delta′-NbN, (10-10) facet, 10.2 Å thick film by PBEsol => electronic density of states near the Fermi level (within about 0.2 eV) 0.500 states/eV per atom
LaAlO3 [I4/mcm, no. 140], Sn substitutional on Al (SnAl), on 1 of 8 sublattice sites by MACE-MPA-0 (machine-learned potential) => substitution energy E_sub 5.29 eV
ThIr2Si2 [P4/nmm, no. 129], neutral B interstitial (B_i), 30-site supercell by PBEsol => electronic density of states near the Fermi level (within about 0.4 eV) 0.396 states/eV per atom
MgZn5O6 [P3m1], neutral Zn vacancy (site 2 of 5), 36-atom cell by PBEsol (remark: doubtful: the moment doesn't fit the electron count, so bands are partly filled on this k-mesh) => total spin moment per cell 1.161 Bohr magnetons, maximum local spin moment 0.232 Bohr magnetons
ordered GaAs0.5Sb0.5 [Pmc2_1, no. 26] by PW91 => cell volume per atom 26.8 Å^3/atom
Zn4HfSiO8 [I-4, no. 82], neutral Si self-interstitial (Si_i), 28-site supercell by PBEsol => largest displacement magnitude among host-lattice atoms 1.277 angstrom
K2TaNbO6 [P4/mmm] by r²SCAN (remark: doubtful: it includes the strain energy of another functional's geometry) => E_form -2.88 eV atom⁻¹
SnGeSi [Cm, no. 8], (010) facet, H-terminated 6.2 Å slab by PBEsol => VBM depth below vacuum 4.71 eV